Calculated properties

4H-SiC (No. 186), B_C-P_Si, 4H polytype, charge +1, spin 1/2, on the quasi-cubic site of C and the quasi-cubic site of Si, about C1 symmetry, nucleus: Si with 3 C at 1.87 to 1.91 Å and 1 B at 2.00 Å, 2.0 Å from the atom with the most spin by DD-PBE0 on HSE06 geometries → Voronoi spin population of the atom 0.054 electrons
OH-terminated amorphous InGaZnO4 (6.9 OH nm⁻²), band of the O-H stretch of hydrogen-bonded OH bonded to Ga and In (the lower in wavenumber of 2 such; one mode per cell) at the reacting site after the step O-H* + MoO2Cl2 → O-MoO2Cl* + HCl, cell area 1.2 nm² by DFT-PBEsol (remark: one small patch, and a learned potential made the glass; the product may have lower forms) → ⟨d⟩ of the stretching bonds 1.008 Å
Mo (No. 229), ordered alloy formed by replacing 1 out of every 16 Mo atoms with La, uncharged Mo15La ordered cell, symmetry Pm-3m, pulled along [100] under uniaxial stress by DFT (r2SCAN) (remark: not checked against measurements; earlier instabilities weren't tested) → ideal tensile strength (first maximum of the true stress) 24.0 GPa, critical engineering strain εc at peak tensile stress 10.5 %, relative change in theoretical tensile strength σth vs. the pure host -24.0 %
reaction SiN(CH3)2* → N(CH3)2* + Si* on Ru/Si-terminated CsCl-type RuSi(110) precovered with 6.2 C per nm², surface cell area 0.97 nm² by rev-vdW-DF2 (remark: not checked against measurements; the surface itself rearranges; the layer rearranges into a higher form than its reference, and a lower one may exist; an adsorbed state may be short-lived; may include a further rebuilding of the surface) → ΔE_rxn (species adsorbed separately) -0.69 eV
zinc-blende ZnTe, Ge_Zn, neutral point defects, number density 1·10²⁰ cm⁻³ by PBEsol (partly with r2SCAN force constants) + T-matrix and Boltzmann transport (remark: the same calculation in r2SCAN missed its lab check; from a small supercell, whose images affect the defect strongly) → lattice thermal conductivity suppression (1 − κL/κL,0) at 300 K 67 %, added lattice thermal resistivity Δ(1/κL) at 300 K 93 m K/kW
α-quartz SiO2(0001) slab at a geminal hydroxyl coverage of 9.7 OH/nm², etch step (*O)SiF3 + HCl(g) + NH3(g) → *OH + NH3(g) + SiClF3(g) (HCl breaking the last Si-O back bond, with NH3 as the proton's relay; once the site has reacted with 1 HF), 1.44 nm² surface cell by r2SCAN+rVV10 (remark: a proton is already shared or passed in the adsorbed state; the saddle covers only a later part of the step) → ZPE correction to Ea (adsorbed state → TS) -0.05 eV
cubic TiN (No. 225), (100) cleavage through a layer of substitutional V on Ti sites, areal density of V 2.79 per nm² (1 every 4 planar primitive cells), neutral cell, cut across a 2.12 Å interlayer gap, mixed Ti/N termination on each face by PBEsol on rescaled r2SCAN geometries (remark: not checked against measurements; may be of another magnetic state) → relaxed ΔW_sep per V atom (bulk-to-surface E_seg, negative if embrittling) 0.15 eV, change in relaxed work of separation ΔW_sep/W_sep,0 relative to the pure crystal 2.3 %, relaxed work of separation W_sep (both surfaces combined) 3.05 J/m²
the reaction Ta(CH3O)5(NH2)* → Ta(CH3O)5* + NH2* on N-terminated ε-TaN(10-11) by r2SCAN+rVV10//rev-vdW-DF2 (remark: this method puts whole depositions too far uphill) → ΔE_rxn (species adsorbed separately) -2.04 eV
(2×1)-reconstructed Si(100) surface with each dimer atom capped by one Cl, F atom (bonded to Si of the surface; 1.4 Å below the adsorbate-free surface's top heavy atom) of reacted SF4 (split into F2S (with no bond to the surface) and 2 × F (on Si)), adsorbed at an areal density of 0.85/nm² by r2SCAN on r2SCAN+rVV10 geometries (remark: other products may be lower) → net Bader charge of the fluorine atom in the ground state -0.88 e, F Bader charge (core-hole state, incl. hole charge) -0.10 e, extra electrons in the adsorbate's Bader volumes with the core hole relative to the ground state (overestimate of charge transfer) 0.18
wurtzite ZnO (No. 186), V_Zn-H_i, total magnetic moment 2 μB for q = +1 and 1 μB for q = 0 by hybrid DFT (HSE06) (remark: the carrier changes its orbital on the way; from an extrapolated curve; such barriers missed their lab check, and real ones can be far lower) → Marcus barrier for conduction-band electron capture by the +1 charge state 0.88 eV, classical thermal barrier for hole capture from the 1D configuration-coordinate model, starting charge state 0 0.07 eV, Marcus barrier for valence-band hole capture by the 0 charge state 0.08 eV
Ta_i in amorphous W36Si14N50, initially placed in the largest voids and relaxed, averaged over sites by PBEsol on r2SCAN geometries (remark: the same calculation in r2SCAN missed its lab check; a learned potential made the glass; other atoms move most in some hops; the glass settled further at some sites; single hops understate the barrier to diffusion) → activation energy of the lowest-barrier elementary jump 1.87 eV, dissolution energy at the saddle point of the lowest-barrier hop, relative to bulk Ta 0.26 eV
aqueous [TeO2(H3SiO4)(OH)3]²⁻, octahedral, singlet, ligand bound by 1 O, protonated at O ×3; ligand, in any protonation state: silicate by ωB97M-V/SMD//B3LYP-D4 with no outer waters → HOMO energy -9.677 eV, LUMO energy (may be a diffuse state) 0.205 eV, Gibbs energy of solvation in a continuum solvent -861.9 kJ mol⁻¹, dipole moment μ about the centre of mass 5.22 D
monoclinic ZrO2, Cu_Zr, total magnetic moment 3 μB for q = +2 and 2 μB for q = +1 by DD-r2SCAN (remark: the same atoms are lower as another defect; the spin is unsure; the host itself traps this carrier about as well) → (+/2+) defect level above the top of the valence band 0.70 eV, (+/2+) defect level below the bottom of the conduction band 5.31 eV
cubic NiAl (No. 221), He at a vacancy trap on the Al sublattice by PBEsol on rescaled r2SCAN geometries (remark: not checked against measurements; the lone vacancy reconstructs, with one Ni atom moved from its own site to a site of Al) → log10 of the vacancy concentration per host atom required to trap 50% of the He at 100 °C -38.5, log10 of the vacancy concentration per host atom required to trap 50% of the He at 400 °C -21.0, log10 of the vacancy concentration per host atom required to trap 50% of the He at 800 °C -12.9
surface reaction CH3CCHC(a) → CH2CCHC(a) + H(a) on the Si termination of HfSi(210) (unit cell axes b < c < a) by rev-vdW-DF2 (remark: this method missed its lab check) → activation energy (Ea) relative to the adsorbed reactant state 0.91 eV
amorphous Ga-Zn oxide (Ga:Zn = 1:1), 12 O atoms (those within 4 Å of the defect) at an O vacancy (charge 0; the missing O was bonded to 2 Ga and 1 Zn; nearest metals Ga at 1.5 Å, Ga at 1.7 Å, Ga at 3.5 Å, Ga at 3.6 Å and Zn at 3.6 Å) by DFT (r2SCAN) (remark: not checked against measurements; a learned potential made the glass; includes a lasting rearrangement of the glass) → mean initial-state chemical shift in O 1s binding energy with respect to the same sites in the defect-free host -0.01 eV